Compound	Case	Functional	Remark	Result
amorphous ternary oxide containing indium and zinc in a mole ratio of 1 to 5	Zn atom (bonded to 4 O and 1 H; to 5 O without the defect; 1.70 Å from the defect) at an O vacancy holding one H (charge -1; as H on metal; the missing O was bonded to 4 Zn; nearest metals Zn at 1.7 Å, Zn at 1.8 Å, Zn at 1.9 Å, Zn at 2.1 Å and Zn at 3.2 Å)	DFT-r2SCAN	such values missed their lab check; a learned potential made the glass; it may ionize in a larger cell; metals trap two of the electrons, and in HSE06 such forms are almost never as stable as charge +1	⁶⁷Zn quadrupolar coupling constant C_Q 9.4 MHz; electric field gradient asymmetry parameter 0.69
amorphous ternary oxide containing indium and zinc in a mole ratio of 1 to 2	Zn atom (bonded to 4 O; 2.95 Å from the defect) at an O vacancy (charge +2; the missing O was bonded to 1 In and 3 Zn; nearest metals Zn at 2.3 Å, In at 2.4 Å, Zn at 2.8 Å, Zn at 2.9 Å and Zn at 3.0 Å)	LAK on r2SCAN geometries	such values missed their lab check; a learned potential made the glass; the sign means little, as η is near 1	⁶⁷Zn quadrupolar coupling constant C_Q 24.4 MHz
amorphous ternary oxide containing gallium and zinc in a mole ratio of 1 to 5	Zn atom (bonded to 4 O; 3.60 Å from the defect) at interstitial H (charge -1; as a hydroxyl; nearest metals Zn at 2.2 Å, Zn at 2.3 Å, Zn at 2.3 Å, Zn at 2.4 Å and Zn at 2.5 Å)	LAK on r2SCAN geometries	such values missed their lab check; a learned potential made the glass; it may ionize in a larger cell; metals trap two of the electrons, and in HSE06 such forms are almost never as stable as charge +1	⁶⁷Zn quadrupolar coupling constant C_Q -23.7 MHz